Computed values

| Formula | Case | Theory | Remark | Result |
|---|---|---|---|---|
| Mo(PF3)6* → Mo(PF3)5* + PF3* on Mo(110) precovered with 3.4 I atoms/nm² | slab cell with a surface area of 1.75 nm² | RPBE//rev-vdW-DF2 | an adsorbed state may be short-lived; the barrier may be too high, as the path starts above the reactants' lowest state; only an estimate, as no saddle converged | reverse activation barrier from the separately adsorbed products 0.63 eV |
| hexagonal GaN | F–Fe defect pair (F_i–Fe_Ga), charge -1, spin 5/2, about Cs symmetry, nucleus: F with 1 Fe at 1.95 Å and 2 Ga at 1.99 Å, part of the defect, 1.95 Å from the atom with the most spin | r²SCAN on HSE06 geometries | - | net spin on the atom (in its Voronoi cell) 0.073 electrons |
| bare Pd(111) | C atom (in CH3In; bonded to 3 H and In) of reacted InMe3 (split into CH3In (on Pd) and 2 × CH3 (on Pd)), coverage 0.95 per nm² | RPBE ΔSCF on r²SCAN+rVV10 geometries | not checked against measurements; other products may be lower; a charge-transfer final state, so the main line may lie higher | core-level C 1s binding-energy shift (relative to C bonded to 3 H and In in gaseous InMe3, after adding the adsorbate-free surface's work function) -0.60 eV |
| amorphous oxide with a metal composition of In:Ga:Zn = 4:1:1 | O atom (bonded to 2 In and 1 Ga; 2.51 Å from the defect) at an O vacancy (charge +2; the missing O was bonded to 2 In and 1 Zn; nearest metals Zn at 1.9 Å, In at 1.9 Å, In at 2.3 Å, In at 3.1 Å and In at 3.2 Å) | DFT-r2SCAN | such values missed their lab check; a learned potential made the glass | quadrupole coupling C_Q of ¹⁷O 5.25 MHz; field-gradient asymmetry η 0.48 |